DFT results

Au6Cu3Ga2 [P-1] | MACE-MPA-0 (machine-learned potential) | lowest zone-centre optic mode frequency (negative when imaginary) 21.05 1/cm
V2AlN [R-3m] | PET-OMat-S (machine-learned potential) | lowest zone-centre optic mode frequency (negative when imaginary) 164.3 1/cm
Co-Ni-Al compound CoNi2Al4 [R-3m, rhombohedral] | DFT (PBEsol) | lowest zone-centre optic mode frequency (negative when imaginary) 151.5 1/cm
V-Pt compound V7Pt [I4/mmm, tetragonal] | MACE-MPA-0 (machine-learned potential) | lowest zone-centre optic mode frequency (negative when imaginary) 123.5 1/cm
Cd5HgTe6 (cadmium mercury telluride) [C2, monoclinic] | DFT (PBEsol) | lowest zone-centre optic mode frequency (negative when imaginary) 27.38 1/cm
Ru-Ir-Ni-Al compound Ru4IrNiAl4 [P4mm, tetragonal] | SevenNet-0 (machine-learned potential) | lowest zone-centre optic mode frequency (negative when imaginary) 55.79 1/cm
Mg2CoSn [P63/mmc] | DFT (PBEsol) | lowest zone-centre optic mode frequency (negative when imaginary) 82.37 1/cm
Mo4Cr [I4/m] | PET-OMat-S (machine-learned potential) | lowest zone-centre optic mode frequency (negative when imaginary) 146.6 1/cm
Au2Zn2In [I4/mmm] | DFT (PBEsol) | lowest zone-centre optic mode frequency (negative when imaginary) 56.19 1/cm
Mg-Mn-Pd compound Mg2MnPd3 [P-3m1, trigonal] | DFT (r2SCAN) (remark: not the ground state) | lowest zone-centre optic mode frequency (negative when imaginary) 63.37 1/cm
Sc5Bi4Se (scandium bismuth selenide) [I4/mmm, tetragonal] | DFT (PBEsol) | lowest zone-centre optic mode frequency (negative when imaginary) 32.51 1/cm
BeOsSi (beryllium osmium silicide) [I4mm, tetragonal] | DFT (PBEsol) | lowest zone-centre optic mode frequency (negative when imaginary) 284.9 1/cm